Sr$_{2}$Ca$_{2}$Bi$_{2}$Se (I4/mmm, no. 139), at 1 GPa by HSE06 -> calculated E$_{g}$ (direct) 0.973 eV, median ħω of optical transitions 3.141 eV
MoCl6 (P-31m) by evGW@r2SCAN -> calculated E$_{g}$ (direct) 2.837 eV
C$_{2}$N$_{2}$S$_{2}$Se (Pnma, no. 62), +3.6% biaxial strain in the (001) plane by LDA -> calculated E$_{g}$ (direct) 2.097 eV
C8H5IN2O6 (P-1) by rVV10 -> calculated E$_{g}$ (direct) 1.988 eV